Calculations on intermetallic NiCu3Al6 (space group P3m1) with PBE yield a cell parameter a of 4.131 Å and a unit cell dimension c of 9.919 Å. Calculations on CdP4STi4 (space group I4/mmm) with PBEsol yield a cell parameter a of 8.630 Å, a unit cell dimension c of 4.959 Å, a crystallographic density Dx of 4.136 g/cm^3, a mean nearest-neighbour distance of 2.404 Å, a minimum first-shell distance around S of 2.479 Å and a distance from sulfur to the furthest atom in its first coordination sphere of 2.676 Å. Calculations on C3MoN3Nb5 (space group P3m1) (+0.75% biaxial strain in the (0001) plane) with r2SCAN yield a cell parameter a of 3.035 Å, a unit cell dimension c of 16.44 Å, a crystallographic density Dx of 8.085 g/cm^3, a mean nearest-neighbour distance of 2.193 Å, a minimum first-shell distance around Nb of 2.168 Å and a distance from niobium to the furthest atom in its first coordination sphere of 2.316 Å. With PBEsol, we obtain for CoPdSi2 (cobalt palladium silicide) (space group P21) (+1% biaxial strain in the (100) plane) a cell parameter a of 4.537 Å, a cell length b of 4.658 Å, a unit cell dimension c of 4.650 Å, a crystallographic density Dx of 7.489 g/cm^3, a mean nearest-neighbour distance of 2.382 Å and a minimum first-shell distance around Si of 2.351 Å.